Mo in Im-3m, randomly distributed Ge_Mo substitutional defects, 12.0 defects per 100 lattice sites | r2SCAN on PBEsol geometries | approximate Mo share of the projected DOS at the Fermi level: 97 % | approximate Ge share of the projected DOS at the Fermi level: 3 %